First-principles data

amorphous oxide with a metal composition of In:Ga:Zn = 2:2:1, 14 Zn atoms, pristine structure from quench run 6
functional: r2SCAN with semicore states
remark: such values missed their lab check; a learned potential made the glass
site-averaged absolute value of C_Q for ⁶⁷Zn (all Zn sites): 20.9 MHz
mean absolute ⁶⁷Zn C_Q of the 8 ZnO4 sites: 20.6 MHz
mean absolute ⁶⁷Zn C_Q of the 5 ZnO5 sites: 22.4 MHz

ZnSe, chromium dopant on a zinc site (Cr_Zn)
functional: HSE06 hybrid DFT
remark: less sure for a partly filled d or f shell; the host's gap may be too narrow; this method missed its lab check
(+1/0) CTL above the VBM: 0.49 eV
(+1/0) CTL below the CBM: 1.93 eV
(0/-1) CTL above the VBM: 2.14 eV
(0/-1) CTL below the CBM: 0.28 eV
measured: ZnSe (F-43m): defect level above the valence band 0.44 eV (for Cr, single donor (0/+)), defect level above the valence band 0.46 eV (for Cr, donor (0/+), substitutional on cation site), defect level above the valence band 2.24 eV (for Cr, single acceptor (0/-), optical value)